First-principles data

We ran r²SCAN+rVV10 on a free-standing Hf0.5Zr0.5O2 slab (parent phase: tetragonal P42/nmc, orientation: (112), cation layers: 8) (indexed on a 3.6 × 3.6 × 5.2 Å cell, Hf and Zr in alternate planes, with 5 H2O taken up on each face per 37 Å² cell) (remark: the same calculation in HSE06 missed its lab check; it may have no barrier to the lower form; some molecules are loosely bound and turn easily; sensitive to the arrangement of H; only metastable; the k-mesh can miss a band edge) and found that its bulk-referenced IP of the surface with the higher vacuum energy is 6.44 eV and its ionisation energy from the bulk band edge (face with the lower vacuum level) is 5.99 eV.

We ran HSE06 on r²SCAN+rVV10 geometries on a free-standing HfO2 slab (parent phase: tetragonal P42/nmc, orientation: (001), cation layers: 6) (indexed on a 3.6 × 3.6 × 5.2 Å cell, with 1 HCl taken up on each face per 25 Å² cell) (remark: not checked against measurements; the film left that phase as it relaxed, and what it became depends on the search; sensitive to the arrangement of H; the k-mesh can miss a band edge) and found that its ionisation potential averaged over the two faces is 8.43 eV and its electron affinity referenced to the mean vacuum level of the two surfaces is 3.25 eV.

We ran r²SCAN+rVV10 on a free-standing rutile (P42/mnm) TiO2(001) slab with 10 cation layers (2×2 cell, with 2 × (O replaced by 2 Cl) on each face per 84 Å² cell) (remark: the same calculation in HSE06 missed its lab check; the k-mesh can miss a band edge) and found that its ionization energy (IE) from the bulk VBM to the mean vacuum level of the two faces is 8.12 eV.